Calculated properties

## 180° DW on (010) in o-ZrO2 (Pca21), with the tetragonal pattern reversed and the polar layers shifted by half a cell, at +1% biaxial strain across the polar axis
r²SCAN results
remark: not checked against measurements
domain wall formation energy (DWE): 243.6 mJ/m²
Em of the whole wall for one step, with O retained in its cation tetrahedron: 474.9 mJ/m²
difference in polarization between the two sides of the wall, O staying in its cation tetrahedron: 94.6 μC/cm²

## 180° DW on (010) in o-Hf0.5Zr0.5O2 (Pca21), with the tetragonal pattern reversed and the polar layers shifted by half a cell, cations ordered in planes that alternate along c, at -3% biaxial strain across the polar axis
r²SCAN results
remark: not checked against measurements
domain wall formation energy (DWE): 243.8 mJ/m²
Em of the whole wall for one step, with O retained in its cation tetrahedron: 348.3 mJ/m²
difference in polarization between the two sides of the wall, O staying in its cation tetrahedron: 124.7 μC/cm²

## head-to-tail 90° domain wall on the (011) plane in Pca21 HfO2, a twin that exchanges b and c, by the operation (-a,c,b)
HSE06 on r2SCAN+rVV10 geometries results
remark: not checked against measurements
domain wall formation energy (DWE): 593.1 mJ/m²
Em of the whole wall for one step, with O retained in its cation tetrahedron: 118.3 mJ/m²